compound	case	theory	remark	QCC C_Q for In-115 [MHz]	electric-field-gradient (EFG) asymmetry η
amorphous InGaZnO4 quenched at 270 K/ps	In atom (bonded to 6 O; 3.66 Å from the defect) at interstitial H (charge -1; as H on metal; nearest metals Zn at 1.7 Å, In at 1.9 Å, Zn at 2.6 Å, Ga at 2.8 Å and Ga at 3.0 Å)	r²SCAN	such values missed their lab check, which had only other elements; a learned potential made the glass; usually not the lowest form at this charge	168	0.22